Calculated properties

[RPBE] single tungsten adatom on the (0001) surface of ruthenium with quarter-monolayer oxygen coverage (remark: the same calculation in r2SCAN+rVV10 missed its lab check on metal adatoms; the adatom is metastable, as it's lower once it enters or rearranges the surface; the added element's arrangement is assumed): atomic adsorption energy with respect to the isolated atom (negative means binding) = -7.521 eV
[binary-encounter-Bethe (BEB) theory on G0W0 levels//ωB97X-D3(BJ)] gaseous NHiPr, name: isopropylaminyl radical (remark: not checked against measurements): Maxwellian-averaged ionization rate coefficient at an electron temperature of 2 eV = 1.6e-16 m³/s, Maxwellian-averaged ionization rate coefficient at an electron temperature of 3 eV = 1.6e-15 m³/s, Maxwellian-averaged ionization rate coefficient at an electron temperature of 5 eV = 1.2e-14 m³/s, Maxwellian-averaged ionization rate coefficient at an electron temperature of 10 eV = 7e-14 m³/s
[harmonic transition-state theory on rev-vdW-DF2] Ir(acac)2 + O → Ir(acac) + CH3C(O)2CHC(CH3)O, all adsorbed on Ir(100), acac: acetylacetonate (remark: this method missed its lab check on barriers; the saddle is only one stage's, and another may be higher; the barrier may be too low, as DFT didn't follow the whole path; the barrier may be far too high, as the path may not begin at the reactant's lowest pose; DFT didn't follow the whole path; the saddle is mainly another motion than the bond's breaking): log10 of the forward rate constant in s⁻¹ at 200 °C, per site at unit coverages = -1.6, log10 of the forward rate constant in s⁻¹ at 300 °C, per site at unit coverages = 0.8, log10 of the forward rate constant in s⁻¹ at 400 °C, per site at unit coverages = 2.6, log10(k_rev/s⁻¹) at 300 °C, per site at unit coverages = 2.6
[binary-encounter-Bethe (BEB) theory on G0W0 levels//ωB97X-D3(BJ)] gaseous SnMe3(vinyl), name: trimethyl(vinyl)tin (remark: not checked against measurements): Maxwellian-averaged ionization rate coefficient at an electron temperature of 2 eV = 5.5e-16 m³/s, Maxwellian-averaged ionization rate coefficient at an electron temperature of 3 eV = 4.4e-15 m³/s, Maxwellian-averaged ionization rate coefficient at an electron temperature of 5 eV = 2.8e-14 m³/s, Maxwellian-averaged ionization rate coefficient at an electron temperature of 10 eV = 1.4e-13 m³/s
[r²SCAN] beta-Ga2O3, V(O)-Ca(Ga) pair, charge -1, on the O site with 3 Ga at 1.84 to 1.94 Å and the Ga site with 6 O at 1.94 to 2.07 Å (remark: such values missed their lab check): initial-state EB(defective) − EB(pristine) for O 1s, averaged over 2 atoms 3.6 Å from the defect center = -0.41 eV, initial-state EB(defective) − EB(pristine) for O 1s, averaged over 2 atoms 3.7 Å from the defect center = -0.41 eV
[r²SCAN] an extra H atom in amorphous Ta50Si20N30, in one cell, at the most stable site, with nearby atoms Ta 1.91, Ta 1.97, Ta 2.00, Ta 2.05 Å away (remark: a learned potential made the glass): vibrational frequency ν_min of H (lowest of 3 modes, fixed host) = 956 cm⁻¹, frequency of the second-lowest of the three hydrogen vibrational modes with the host held fixed = 1154 cm⁻¹, highest of the three H vibrational frequencies with host atoms fixed = 1396 cm⁻¹
[binary-encounter-Bethe (BEB) theory on G0W0 levels//ωB97X-D3(BJ)] gaseous Sn(CH2Ph)Cl3, name: (benzyl)trichlorotin (remark: this method missed its lab check): maximum total EI cross section = 30.1 Å²
[HSE] Si, Se(Si)-Se(Si) pair, in its lowest form at each charge: formation enthalpy change ΔHf of the defect (q = +1, EF = E_VBM) at -1.5% hydrostatic volumetric strain = 95 meV, formation enthalpy change ΔHf of the defect (q = +1, EF = E_VBM) at +1.5% hydrostatic volumetric strain = -95 meV, change in defect formation energy at -2% biaxial strain in the (001) plane, most favorable orientation, charge state +1, Fermi level at the VBM = 186 meV, change in defect formation energy at +2% biaxial strain in the (001) plane, most favorable orientation, charge state +1, Fermi level at the VBM = -65 meV, strain-induced shift in formation energy for the lowest-energy defect orientation, uniaxial stress along [110], -1% strain, q = +1, EF = E_VBM = 63 meV, strain-induced shift in formation energy for the lowest-energy defect orientation, uniaxial stress along [110], +1% strain, q = +1, EF = E_VBM = -40 meV
[HSE] H_i near the HfO2/GaN(0001) interface, 2.5 Å into the GaN from interface 1, the Ga face, (0001), of GaN against HfO2, bonded to 1 N at charge +1, bonded to 3 Ga at charge -1 (remark: one site in one model; this method missed its lab check; includes rebonding): mass-weighted distortion ΔQ (+1/-1) = 4.6 amu^½ Å
[detailed balance with unit sticking on r2SCAN+rVV10//rev-vdW-DF2] HfI3 adsorbate on the Hf/N-terminated HfN(100) facet (remark: the same calculation in rev-vdW-DF2 missed its lab check on binding energies): common logarithm of the desorption rate coefficient k_des in s⁻¹ at 200 °C = -35.7, common logarithm of the desorption rate coefficient k_des in s⁻¹ at 300 °C = -26.3, common logarithm of the desorption rate coefficient k_des in s⁻¹ at 400 °C = -19.8
[r²SCAN] orthorhombic Ni2Si (Pnma, orthorhombic), Mn(i) (remark: not checked against measurements; it pushes an atom of Ni off its site): solution energy of Mn relative to bulk Mn = 3.37 eV
[r²SCAN] one chlorine atom introduced into the amorphous TiN structure, in one cell, at the highest saddle of the easiest endless path, with nearby atoms Ti 2.34, Ti 2.39, Ti 2.44, N 2.55, N 2.60, Ti 2.62, N 2.68, Ti 2.97 Å away (remark: a learned potential made the glass): AIM charge of Cl = -0.74 e, rough estimate of the partial volume of chlorine = 13.4 Å^3, Δr_max over all host atoms (found for N) = 1.46 Å
[r2SCAN + transition-state theory] V_O defect in amorphous In-Ga oxide, In/Ga = 3/1, 180-atom sample no. 8 (remark: a learned potential made the glass; not checked against measurements; corrected for the glass's own relaxation): base-10 logarithm of the diffusivity prefactor D0 in cm²/s in the +2 charge state, 100–400 °C = -0.5
[r2SCAN ΔSCF on r2SCAN+rVV10 geometries] hydroxylated monoclinic HfO2(-111) surface (2.3 terminal OH/nm², 2.3 bridging OH/nm²), Br atom (in Br3Si; bonded to Si) of reacted SiBr4 (split into Br3Si (on Hf and O) and Br (on Hf)), coverage 0.76 per nm² (remark: not checked against measurements; other products may be lower): Br 3d5/2 XPS chemical shift referenced to the Br atom bonded to Si in the free SiBr4 molecule = -2.66 eV, initial-state term of ΔEB(Br 3d5/2) relative to Br attached to Si in SiBr4 gas = -1.58 eV, final-state term of ΔBE(Br 3d5/2) vs. gas-phase SiBr4 (reference Br bonded to Si) = -1.08 eV
[optB88-vdW on rev-vdW-DF2 geometries] pristine (001) facet of monoclinic-phase WO3, ordered monolayer of the carboxylic acid C7H5F9O2 (R-COOH → RCOO* + H*, R = 1H,1H,2H,2H-perfluorohexyl, H* on a surface anion) (remark: not checked against measurements; a small difference, which magnifies errors; at one density or more, protons moved, so the layer isn't quite the equation's product): grafting energy per additional molecule between grafting densities of 1.84 and 3.69 nm⁻² (negative = favourable) = -2.3 eV
[r²SCAN] an SnS-type monolayer of Si2SeTe (Si and Se above, Si and Te below), in a form with the cell's two metals shifted opposite ways, on the polar form's lattice (remark: not checked against measurements; the gap closes away from the polar form, so it's sensitive to the k-mesh): energy relative to the polar phase = 325.29 meV per 4-atom cell
[DD-PBE0 on HSE06 geometries] rutile SnO2 (P42/mnm, tetragonal), Zn(Sn)-F(O) pair, charge 0, spin 1/2, about Cs symmetry, nucleus: Sn with 6 O at 2.01 to 2.08 Å, 4.71 Å from the atom with the most spin (remark: the isotropic part lacks core polarization): ¹¹⁹Sn isotropic hyperfine parameter = 13.6 MHz, anisotropic ¹¹⁹Sn hyperfine coupling constant b (A∥ = a + 2b) = 0.33 MHz
[r²SCAN] hexagonal Ti (P63/mmc, hexagonal), Fe interstitial migration: magnetic moment of Fe in the lowest-energy state = 0 μ_B, defect relaxation volume in the ground state = 12.3 Å^3, shortest Fe-Ti distance in the lowest-energy state = 2.05 Å
[r²SCAN] rhombohedral InGaZnO4 (R3m) with Ge substituting for 25% of the Zn (3.1×10²¹ dopants per cm³), crystal with Ga and Zn in separate layers, periodic array of neutral dopants, at the undoped r2SCAN lattice, site symmetry m, no spin-orbit coupling (remark: not checked against measurements; the host is distorted throughout the cell): ratio of doped to pristine conduction band velocity where EF would lie with one electron per dopant, corrected for the array's zone folding = 0.89, Bloch character of the unfolded conduction band at the filling level for one electron per dopant atom = 69 %, Ge character of the CB (at EF for 1 e⁻ per dopant) = 4.9 %, host CB weight on the substitution site before doping (at EF for one electron per dopant) = 1.9 %
[HSE] zinc-blende SiC, vanadium on the Si site, 3C polytype, charge -1, spin 1, about Td symmetry, nucleus: V with 4 C at 2.02 Å, part of the defect and with the most spin (remark: transition-metal guests' couplings missed their lab check; the orbital term is left out, and may be large): ⁵¹V principal hyperfine parameter Aii closest to zero = -68.7 MHz, intermediate-magnitude principal value of the ⁵¹V hyperfine tensor = -68.7 MHz, ⁵¹V principal hyperfine parameter Aii of greatest magnitude = -68.7 MHz, core-polarization contribution to the isotropic ⁵¹V hyperfine coupling constant = -231 MHz
[PBEsol on HSE06 geometries] ordered Hf0.5Zr0.5O2 (Pc, monoclinic), Ti(Hf)-Al(Hf) pair, polar orthorhombic phase, Hf and Zr in alternate (001) planes, charge 0, spin 1/2, about C1 symmetry, nucleus: Zr with 7 O at 2.01 to 2.28 Å, 2.25 Å from the atom with the most spin (remark: a lower, rearranged state exists): ⁹¹Zr quadrupole coupling constant CQ = -33.4 MHz, spin density integrated over the atom's Voronoi cell = -0.006 electrons
[PBEsol on HSE06 geometries] alpha-Al2O3, O(i)-Y(Al) pair, charge +2, spin 1, about C1 symmetry, nucleus: O with 1 O at 1.38 Å and 3 Al at 1.88 to 2.04 Å, 5.26 Å from the atom with the most spin: ¹⁷O isotropic hyperfine coupling constant = -2.17 MHz, axial component of the ¹⁷O hyperfine tensor, (A∥ − A_iso)/2 = -7.15 MHz, ¹⁷O quadrupolar coupling constant CQ = -15.2 MHz, spin density integrated over the atom's Voronoi cell = 0.075 electrons
[r2SCAN+rVV10 on rescaled r2SCAN geometries] orthorhombic MoN (Pnma, orthorhombic), F bound to the Mo vacancy, F next to 2 Mo and 3 N, host N displaced off the lattice sites, including the vacancy's formation, F taken from HF with release of H2, removed Mo referred to the pure element (remark: not checked against measurements; the defect's cell may have distorted, which slightly raises its energy): dissolution energy neglecting zero-point vibrations = 3.37 eV, solution energy with zero-point vibrational energy (ZPVE) evaluated at the r2SCAN level = 3.33 eV
[r²SCAN] amorphous Ga-Zn oxide (Ga:Zn = 1:5), Zn atom (bonded to 4 O; 2.99 Å from the defect) at interstitial H (charge -1; as H on metal; nearest metals Zn at 1.6 Å, Zn at 1.7 Å, Zn at 2.4 Å, Zn at 2.4 Å and Zn at 3.0 Å) (remark: such values missed their lab check; a learned potential made the glass; usually not the lowest form at this charge): nuclear quadrupole coupling constant C_Q of ⁶⁷Zn = 27.1 MHz, quadrupolar asymmetry parameter ηQ = 0.37